Calculations on the removal of one surface atom as SiCl2(g) on Cl-covered Si(111) at 11.7 Cl atoms/nm², starting from the clean (2×2) reconstruction with adatoms and rest atoms (1.53 nm^2 surface supercell) with HSE06//r2SCAN+rVV10 (remark: not checked against measurements; a rebuilt layer, which a real surface needn't reach; an upper bound) yield an energy required for removal at the least strongly held site found, any ligands being taken from the surface of 0.37 eV.
With RPBE//r2SCAN+rVV10, we obtain for the removal of one surface atom as SiBr4(g) on 4H-SiC(000-1), with one H on each top C atom, after replacing 12.2 H per nm² by Br (0.98 nm² cell) (remark: not checked against measurements; a rebuilt layer, which a real surface needn't reach; an upper bound; on the hexagonally stacked one of this polytype's two terraces) an energy required for removal at the least strongly held site found, any ligands being taken from the surface of -4.29 eV.